Computed values

According to TASK on r2SCAN geometries, R3m-phase InGaZnO4 doped on the In site at Nb/(Nb + In) = 11.1 at.% (1.4×10²¹ Nb atoms/cm³) (Ga and Zn on separate crystal planes, periodically arranged neutral dopants, cell fixed to the undoped r2SCAN one, site point group m, spin-orbit interaction omitted) (remark: not checked against measurements; another form is close in energy, and other methods may prefer it; dopant states pin the Fermi level, so the carrier count is an estimate) has a mean energy of the third-lowest majority-spin Nb d level in the conduction band (above the valence band edge) of 3.75 eV, a bottom of the third-lowest majority-spin Nb d level in the conduction band (above the valence band edge) of 3.62 eV, a top of the third-lowest majority-spin Nb d level in the conduction band (above the valence band edge) of 3.82 eV, a filling of the third-lowest majority-spin Nb d level in the conduction band of 3.0 % and a share on Nb of the third-lowest majority-spin Nb d level in the conduction band of 77 %.
According to r2SCAN, monoclinic β-Ga2O3 (C2/m) with 4.17% of the Ga atoms replaced by Nb (1.6×10²¹ cm⁻³) (charge-neutral periodic doping, site bonded to 6 oxygen atoms, cell fixed to the undoped r2SCAN lattice, dopant site symmetry m, no spin-orbit interaction) (remark: not checked against measurements; dopant states pin the Fermi level, so the carrier count is an estimate) has a mean energy of the third-lowest majority-spin Nb d level in the conduction band (above the valence band edge) of 4.50 eV, a bottom of the third-lowest majority-spin Nb d level in the conduction band (above the valence band edge) of 4.39 eV, a top of the third-lowest majority-spin Nb d level in the conduction band (above the valence band edge) of 4.53 eV, a filling of the third-lowest majority-spin Nb d level in the conduction band of 0.0 % and a share on Nb of the third-lowest majority-spin Nb d level in the conduction band of 75 %.